Pd₃Te₂Se₂ (Cm) by r2SCAN+D3(BJ) -> calculated density 8.242 g/cc, average nearest-neighbor distance 2.562 Å, average distance from Te to its 3 nearest neighbors 2.624 Å, average distance from Se to its 3 nearest neighbors 2.527 Å
Nb₃CrAl₂C₂ (niobium chromium aluminum carbide) (P3m1), (112̄0) slab, 6.1 Å film by PBEsol -> DOS within ~0.2 eV of EF 0.729 states/eV per atom, near-EF spin polarization 6.07 %, maximum atom-resolved spin moment 1.648 μ_B
ZrSn4S10 (C2/m), sheet, 2 layers by r2SCAN+D3(BJ) -> calculated direct gap Eg,dir 1.656 eV
La8Sn5Te (I-4), neutral Sn-on-La antisite (site 1 of 2), 28-atom cell, from the pure elements by PET-OMAD-S (machine-learned potential) -> E_form 0.78 eV